DFT results

RPBE//rev-vdW-DF2 predicts that C2H6_ad → 2 CH3_ad on Ru(10-15) has an energy of the transition state relative to the gas-phase reactant of 1.81 eV.
RPBE//rev-vdW-DF2 gives the conversion of surface-bound N2H4 to surface-bound NH2NH and one H adatom on Rh(111) with acac preadsorbed at an areal density of 1.3 nm⁻² (1.57 nm² cell, acac: acetylacetonate) (remark: any barrier to entering the layer is left out) an energy of the transition state relative to the gas-phase reactant of 0.23 eV.
RPBE//rev-vdW-DF2 gives the reaction Al(CH3)3* → Al(CH3)2* + CH3* on Al-terminated θ-CuAl2(001) precovered with 1.6 hfac per nm² (1.83 nm² cell, hfac: hexafluoroacetylacetonate) (remark: the barrier may be far too high, as the path may not begin at the reactant's lowest pose; the surface itself rearranges; the layer rearranges into a higher form than its reference, and a lower one may exist) an energy of the transition state relative to the gas-phase reactant of 0.63 eV.
optB88-vdW//rev-vdW-DF2 gives the reaction Al(EtCp)I2* → AlI2* + (EtCp)* on Al/Co-terminated CoAl(110) (remark: the same calculation in rev-vdW-DF2 missed its lab check; the program warned about an electronic state; the barrier may be far too high, as the path may not begin at the reactant's lowest pose) an energy of the transition state relative to the gas-phase reactant of -2.46 eV.
RPBE//rev-vdW-DF2 predicts that the reaction Si2Cl6* → 2 SiCl3* on Si-terminated NiSi2(111) (remark: a lower path, on which other bonds change too, may exist; only an estimate, as no saddle converged) has an energy of the transition state relative to the gas-phase reactant of 1.95 eV.
rev-vdW-DF2 gives the reaction SiI2* → SiI* + I* on Si-terminated TiSi(210) (axes b < c < a) (remark: this method missed its lab check) an energy of the transition state relative to the gas-phase reactant of -2.87 eV.
optB88-vdW//rev-vdW-DF2 predicts that the dissociation of adsorbed SiCl2I2 into adsorbed SiCl2I and I on Si/Ti-terminated C54 TiSi2(131) (a < b < c setting) (remark: the same calculation in rev-vdW-DF2 missed its lab check; it probably has a faster way to split) has an energy of the transition state relative to the gas-phase reactant of -2.64 eV.
RPBE//rev-vdW-DF2 predicts that the reaction SiClI3* → SiI3* + Cl* on Si-terminated MnP-type RhSi(011) (axes b < a < c) (remark: the path may rise further; only an estimate, as no saddle converged; a reactant or product has no intact minimum) has an energy of the transition state relative to the gas-phase reactant of 0.46 eV.